First-principles data

## the reaction Mo((CH3)3CNH2)((CH3)3CN)(NH2)* → Mo((CH3)3CN)(NH2)* + (CH3)3CNH2* on Mo/N-terminated β-Mo2N(001)
RPBE//rev-vdW-DF2 results
remark: this method puts whole depositions too far uphill; the program warned about an electronic state
reaction energy for separately adsorbed reactants and products: -0.41 eV

## amorphous SiO₂ with 4.1 OH per 100 Å² of surface, reaction OH* + imidazole → N2C3H3* + H2O, surface cell area 1.45 nm²
rev-vdW-DF2//r²SCAN+rVV10 results
remark: not checked against measurements; one patch of a glass that a learned potential made; the reference surface relaxed to a lower form; the slab has a lower form
reaction energy to the adsorbed products, relative to the separated reactants: 0.52 eV
reaction energy including product desorption, relative to the separated reactants: 0.75 eV
ΔE_rxn (separated reactants → separated products, surface annealed): 0.51 eV
desorption energy E_des of the gas-phase product: 0.23 eV

## the reaction Ni(dmap)* → Ni(CH3N(CH3)CHCH(CH3)O)* + H* on Si-terminated NiSi2(111), dmap: 1-dimethylamino-2-propoxide
optB88-vdW//rev-vdW-DF2 results
remark: this method puts whole depositions too far uphill
reaction energy for separately adsorbed reactants and products: 0.45 eV

## reaction Ru(chd)(CO)* → Ru(chd)* + CO* on Ru/Si-terminated CsCl-type RuSi(110), chd: 1,3-cyclohexadiene
r²SCAN+rVV10//rev-vdW-DF2 results
remark: this method puts whole depositions too far uphill
reaction energy for separately adsorbed reactants and products: 0.17 eV